Computed values

When ScAgNiSn (space group F-43m, no. 216) is calculated with vdW-DF3-opt1, the volume is 17 Å³/atom.
When V2MoCr (space group Immm, no. 71) is calculated with PET-OMat-S (machine-learned potential), the volume is 13 Å³/atom.
We ran LDA on Al4AsSb3 (space group P3m1, no. 156) and found that its volume is 27 Å³/atom.
When MnFe2Ni3 (space group P4/mmm) is calculated with HSE06 (remark: doubtful), the volume is 12 Å³/atom.
We ran GFN1-xTB (tight binding) on GeSiC (space group P3m1, no. 156) and found that its volume is 15 Å³/atom.
When Mg2Hg2Se3Te (space group P3m1, no. 156) (-1% isotropic strain within the (0001) plane) is calculated with PBEsol, the volume is 29 Å³/atom.
When Ca3AsIBr2 (space group P4/mmm) is calculated with B1WC, the volume is 30 Å³/atom.
We ran r²SCAN+rVV10 on Y6AlGaCN (space group F-43m, no. 216) and found that its volume is 22 Å³/atom.
When ZrRuAuZn (space group Pmmm, no. 47) is calculated with HSE06, the volume is 16 Å³/atom.
We ran SevenNet-l3i5 (machine-learned potential) on B4PAsSb2 (space group I-42m, no. 121) and found that its volume is 15 Å³/atom.
When Cs2MgI2Cl2 (space group I4/mmm, no. 139) (uniaxial strain ∥ [100]: -2.25%) is calculated with PBEsol, the volume is 36 Å³/atom.
When Rb2PdAuF6 (space group Fm-3m) is calculated with r2SCAN, the volume is 17 Å³/atom.